DFT results

| crystal | space group | method | mean electron mass within the layers in r2SCAN [mₑ] |
|---|---|---|---|
| InSeI | Pnnm | derived from a calculation of effective masses (r2SCAN on HSE06+D3's structure, without spin-orbit coupling) | 0.20 |